{"compound": "Al2Ga2S5Se", "space_group": "Cm", "method": "optB86b-vdW", "net magnetic moment μ [Bohr magnetons per atom]": 0.0}
{"compound": "Sn4Zr5", "space_group": "P6_3/mcm", "system": "(11-20) surface", "method": "r2SCAN", "E_vac − EF [eV]": 4.0}
{"compound": "SiMe3(NMe2), 200 °C", "method": "B3LYP-D3(BJ) energies with OrbMol vibrations in transition-state theory", "log10 of the selectivity toward oxide": 9.29}
{"compound": "GaPdSr", "space_group": "Pnma", "method": "r2SCAN", "computed energy gap [eV]": 0.0}